First-principles data

Formula; System; Method; Remark; Result
the gas-phase abstraction In(CH3)3 + H → In(CH2)(CH3)2 + H2; -; transition-state theory with Eckart tunneling on ωB97M-V//ωB97X-D3(BJ); -; "base-10 logarithm of the high-pressure-limit probability of reaction per collision at 100 °C -6.3; base-10 logarithm of the high-pressure-limit probability of reaction per collision at 200 °C -5.5; base-10 logarithm of the high-pressure-limit probability of reaction per collision at 300 °C -4.9; base-10 logarithm of the high-pressure-limit probability of reaction per collision at 400 °C -4.4"
amorphous Al2O3 with 7.2×10¹⁴ OH/cm²; "reaction O-H* + Hf(NMe2)4 → O-Hf(NMe2)3* + HNMe2 (Hf(NMe2)4 = tetrakis(dimethylamido)hafnium) at a full inhibitor layer of bis(dimethylamino)dimethylsilane (bound by SiMe2(NMe2)2 + H* → SiC4H12N* + C2H7N; 1.8 per nm²), less one molecule per cell,, lateral cell area 1.11 nm², under 10 Pa of gas"; transition-state theory on rev-vdW-DF2//r2SCAN+rVV10; "not checked against measurements; one patch of a glass that a learned potential made; the slab has a lower form; with estimated vibrations"; base-10 logarithm of the reactive sticking coefficient, 250 °C 0.0